First-principles data

| crystal | theory | remark | B-for-Ni substitutional energy with μ(B) = E(BH$_3$, gas) − (3/2)E(H$_2$, gas) and μ(Ni) = E(FM bulk Ni) per atom [eV] |
|---|---|---|---|
| one B atom filling a single Ni vacancy 3.8 Å beneath the Si-terminated (111) facet of NiSi$_2$ | r²SCAN+rVV10 on rescaled rev-vdW-DF2 geometries | the same calculation in rev-vdW-DF2 missed its lab check on pure metals | 2.57 |